Simulation summary

V2RhIr9 in P4/mmm was studied in r²SCAN, where its N_3d(E_F) of V in states/(eV·V atom) equals 0.85, its N_4d(E_F) of Rh in states/(eV·Rh atom) equals 1.56 and its N_5d(E_F) of Ir in states/(eV·Ir atom) equals 0.62.

MnCo2 in I4/mmm was studied in r²SCAN, where its N_3d(E_F) of Mn in states/(eV·Mn atom) equals 0.17 and its N_3d(E_F) of Co in states/(eV·Co atom) equals 0.32.

CaRh2Ga5 in Immm was studied in r²SCAN, where its N_3d(E_F) of Ca in states/(eV·Ca atom) equals 0.23, its N_4d(E_F) of Rh in states/(eV·Rh atom) equals 0.47, its N_4s(E_F) of Ga in states/(eV·Ga atom) equals 0.040 and its N_4p(E_F) of Ga in states/(eV·Ga atom) equals 0.29.

CrFe2GaN in C2/m was studied in r²SCAN, where its N_3d(E_F) of Cr in states/(eV·Cr atom) equals 0.56, its N_3d(E_F) of Fe in states/(eV·Fe atom) equals 0.56, its N_4s(E_F) of Ga in states/(eV·Ga atom) equals 0.023, its N_4p(E_F) of Ga in states/(eV·Ga atom) equals 0.17 and its N_2p(E_F) of N in states/(eV·N atom) equals 0.079.

Ni2S in C2/c was studied in r²SCAN, where its N_3d(E_F) of Ni in states/(eV·Ni atom) equals 0.66 and its N_3p(E_F) of S in states/(eV·S atom) equals 0.36.

Ni2PdSe2 in I4/mmm was studied in r²SCAN, where its N_3d(E_F) of Ni in states/(eV·Ni atom) equals 0.71, its N_4d(E_F) of Pd in states/(eV·Pd atom) equals 0.44 and its N_4p(E_F) of Se in states/(eV·Se atom) equals 0.39.

Ir2Ge3 in R-3c was studied in r²SCAN, where its N_5d(E_F) of Ir in states/(eV·Ir atom) equals 0.64, its N_4s(E_F) of Ge in states/(eV·Ge atom) equals 0.079 and its N_4p(E_F) of Ge in states/(eV·Ge atom) equals 0.47.

Within r2SCAN+rVV10, Sr2MnGeSe5 in Cmc21 is found to have a N_4d(E_F) of Sr in states/(eV·Sr atom) of 0.020, a N_3d(E_F) of Mn in states/(eV·Mn atom) of 0.13, a N_4s(E_F) of Ge in states/(eV·Ge atom) of 0.072, a N_4p(E_F) of Ge in states/(eV·Ge atom) of 0.056 and a N_4p(E_F) of Se in states/(eV·Se atom) of 0.11.

Within r²SCAN, Ba3Mg2Ag4Zn2 in P-3m1 is found to have a N_5d(E_F) of Ba in states/(eV·Ba atom) of 1.00, a N_4d(E_F) of Ag in states/(eV·Ag atom) of 0.028 and a N_3d(E_F) of Zn in states/(eV·Zn atom) of 0.004.

Within r2SCAN+rVV10, Sn5Sb4Se in I4/mmm is found to have a N_5s(E_F) of Sn in states/(eV·Sn atom) of 0.12, a N_5p(E_F) of Sn in states/(eV·Sn atom) of 0.25, a N_5s(E_F) of Sb in states/(eV·Sb atom) of 0.032, a N_5p(E_F) of Sb in states/(eV·Sb atom) of 0.38 and a N_4p(E_F) of Se in states/(eV·Se atom) of 0.17.

Cs3Cu2MnCl9 in P-3m1 was studied in r2SCAN+U+rVV10, where its N_3d(E_F) of Cu in states/(eV·Cu atom) equals 0.43, its N_3d(E_F) of Mn in states/(eV·Mn atom) equals 0.23 and its N_3p(E_F) of Cl in states/(eV·Cl atom) equals 0.14.

BaCa2Zn2 in P21/m was studied in r²SCAN, where its N_5d(E_F) of Ba in states/(eV·Ba atom) equals 1.14, its N_3d(E_F) of Ca in states/(eV·Ca atom) equals 0.70 and its N_3d(E_F) of Zn in states/(eV·Zn atom) equals 0.005.

Within r²SCAN, Ni3RuSi4 in Pm is found to have a N_3d(E_F) of Ni in states/(eV·Ni atom) of 0.23, a N_4d(E_F) of Ru in states/(eV·Ru atom) of 0.23 and a N_3p(E_F) of Si in states/(eV·Si atom) of 0.12.

Rh2SiSb in Pmn21 was studied in r²SCAN, where its N_4d(E_F) of Rh in states/(eV·Rh atom) equals 0.24, its N_3p(E_F) of Si in states/(eV·Si atom) equals 0.11, its N_5s(E_F) of Sb in states/(eV·Sb atom) equals 0.024 and its N_5p(E_F) of Sb in states/(eV·Sb atom) equals 0.16.

Within r²SCAN, Eu3Mg5Ge5 in Pnma is found to have a N_5d(E_F) of Eu in states/(eV·Eu atom) of 0.25, a N_4f(E_F) of Eu in states/(eV·Eu atom) of 0.16, a N_4s(E_F) of Ge in states/(eV·Ge atom) of 0.018 and a N_4p(E_F) of Ge in states/(eV·Ge atom) of 0.11.

Within r2SCAN+rVV10, La6P5Te in C2/m is found to have a N_5d(E_F) of La in states/(eV·La atom) of 0.31, a N_4f(E_F) of La in states/(eV·La atom) of 0.035, a N_3p(E_F) of P in states/(eV·P atom) of 0.053, a N_5s(E_F) of Te in states/(eV·Te atom) of 0.001 and a N_5p(E_F) of Te in states/(eV·Te atom) of 0.042.

Within r2SCAN+rVV10, NdYbSe3 in Cmcm is found to have a N_5d(E_F) of Nd in states/(eV·Nd atom) of 0.016, a N_5d(E_F) of Yb in states/(eV·Yb atom) of 0.019, a N_4f(E_F) of Yb in states/(eV·Yb atom) of 1.17 and a N_4p(E_F) of Se in states/(eV·Se atom) of 0.11.

Within r²SCAN, Ca6In2ON in Fm-3m is found to have a N_3d(E_F) of Ca in states/(eV·Ca atom) of 0.44, a N_5s(E_F) of In in states/(eV·In atom) of 0.017, a N_5p(E_F) of In in states/(eV·In atom) of 1.52, a N_2p(E_F) of O in states/(eV·O atom) of 0.032 and a N_2p(E_F) of N in states/(eV·N atom) of 0.083.

Ta2WTe6 in C2/m was studied in r2SCAN+rVV10, where its N_5d(E_F) of Ta in states/(eV·Ta atom) equals 0.30, its N_5d(E_F) of W in states/(eV·W atom) equals 0.43, its N_5s(E_F) of Te in states/(eV·Te atom) equals 0.007 and its N_5p(E_F) of Te in states/(eV·Te atom) equals 0.18.

Within r²SCAN, Zr2Zn16In in R3m is found to have a N_4d(E_F) of Zr in states/(eV·Zr atom) of 1.03, a N_3d(E_F) of Zn in states/(eV·Zn atom) of 0.006, a N_5s(E_F) of In in states/(eV·In atom) of 0.025 and a N_5p(E_F) of In in states/(eV·In atom) of 0.18.

Within r²SCAN, Li3Ce3MnSe8 in R-3m is found to have a N_5d(E_F) of Ce in states/(eV·Ce atom) of 0.058, a N_4f(E_F) of Ce in states/(eV·Ce atom) of 4.41, a N_3d(E_F) of Mn in states/(eV·Mn atom) of 0.54 and a N_4p(E_F) of Se in states/(eV·Se atom) of 0.20.

Sr3LaTe4 in Cmmm was studied in r2SCAN+rVV10, where its N_4d(E_F) of Sr in states/(eV·Sr atom) equals 0.30, its N_5d(E_F) of La in states/(eV·La atom) equals 1.13, its N_4f(E_F) of La in states/(eV·La atom) equals 0.16, its N_5s(E_F) of Te in states/(eV·Te atom) equals 0.002 and its N_5p(E_F) of Te in states/(eV·Te atom) equals 0.038.

Within r²SCAN, HfZrTiIr in Imm2 is found to have a N_5d(E_F) of Hf in states/(eV·Hf atom) of 0.52, a N_4d(E_F) of Zr in states/(eV·Zr atom) of 0.74, a N_3d(E_F) of Ti in states/(eV·Ti atom) of 0.90 and a N_5d(E_F) of Ir in states/(eV·Ir atom) of 0.34.

Ba2YIrO6 in Fm-3m was studied in r²SCAN, where its N_5d(E_F) of Ba in states/(eV·Ba atom) equals 0.059, its N_4d(E_F) of Y in states/(eV·Y atom) equals 0.10, its N_5d(E_F) of Ir in states/(eV·Ir atom) equals 1.64 and its N_2p(E_F) of O in states/(eV·O atom) equals 0.18.